Calculated properties

[r²SCAN+rVV10] perovskite BaTiO3, (110) film at 0% biaxial strain, space group R3m (remark: not checked against measurements): effective CN of Ti atoms = 5.1, largest Ti displacement magnitude u_max from ideal positions = 0.19 angstrom, largest O displacement magnitude u_max from ideal positions = 0.03 angstrom
[PBEsol with a finer k-mesh on r²SCAN+rVV10 geometries] a shorted capacitor of polar (Pca21) HfO2 (001) between Ti-ended TiN(111) electrodes, 8 cation planes thick, rock-salt TiN strained to fit the film, abrupt single-domain model, polarization counted from cubic fluorite (remark: the same calculation in HSE06 missed its lab check): electron Schottky barrier height with polarization pointing away from the interface = 1.02 eV, Φn (P pointing toward the interface) = 1.03 eV, hole barrier Φh at the interface with negative bound polarization charge = 3.38 eV, φBp at the interface where P points from the film into the electrode = 3.37 eV
[rev-vdW-DF2] AlH3(N(CH3)3) adsorbed on Al/Ni-terminated NiAl(110) precovered with 1.2 acac per nm², 1.64 nm² cell, acac: acetylacetonate (remark: this method missed its lab check on clean surfaces): adsorption energy E_ads (negative = bound) = -1.90 eV
[ωB97M-V//r²SCAN+rVV10] HF adsorbed on Ge(110)-(1×1)-H with monolayer H termination of the top Ge atoms, 0.74 intact molecules per nm² (remark: not checked against measurements): adsorption energy (negative if bound) = -0.13 eV
[r²SCAN ΔSCF on r²SCAN+rVV10 geometries] clean (110) surface of RuAl, C atom (in C4O4W; bonded to O and W, and to Ru of the surface) of reacted W(CO)6 (split into C4O4W (on Al and Ru) and 2 × CO (on Ru)), θ = 1.00 nm⁻² (remark: its lab check passed, but had no case like this; other products may be lower): BE(C 1s) relative to the Fermi edge with single-line experimental calibration = 285.11 eV
[r2SCAN meta-GGA] amorphous 2:1:1 indium-gallium-zinc oxide, In atom (with a share of the trapped electrons; neighbours O at 2.07, 2.16 and 2.28 Å; nearest metal In at 3.08 Å; 2.8 Å from the defect) at an O vacancy holding one H (charge -1; as H on metal; the missing O was bonded to 3 In and 1 Zn; nearest metals Zn at 1.8 Å, In at 2.2 Å, In at 2.7 Å, In at 2.8 Å and In at 3.4 Å) (remark: not checked against measurements; a learned potential made the glass; it may ionize in a larger cell; metals trap two of the electrons, and in HSE06 such forms are almost never as stable as charge +1; without the cell's charged background, about 0.2 eV higher per unit of positive charge; with the core hole its sign may differ): initial-state contribution to the In 1s binding energy shift from the average over In atoms in the defect-free film = 0.63 eV, initial-state In 1s core-level binding energy shift relative to the same atom in the defect-free structure = 0.73 eV
[rev-vdW-DF2//r²SCAN+rVV10] GeH4 adsorbed on α-quartz SiO2(0001) with 9.7 geminal silanols per nm², coverage 0.70 per nm², intact (remark: the same calculation in r2SCAN+rVV10 missed its lab check): adsorption energy (negative if bound) = -0.16 eV
[LAK on r²SCAN geometries] amorphous 2:1:2 indium-gallium-zinc oxide, Ga atom (with a share of the trapped electrons; neighbours O at 1.87, 1.87 and 1.97 Å; nearest metal Zn at 2.55 Å; 1.53 Å from the defect) at an O vacancy (charge 0; the missing O was bonded to 1 In, 1 Ga and 1 Zn; nearest metals Ga at 1.5 Å, Zn at 1.6 Å, In at 2.2 Å, Zn at 3.3 Å and Zn at 3.4 Å) (remark: such values missed their lab check; a learned potential made the glass): nuclear quadrupole coupling constant C_Q of ⁷¹Ga = 15.0 MHz, asymmetry parameter of the nuclear quadrupole interaction = 0.35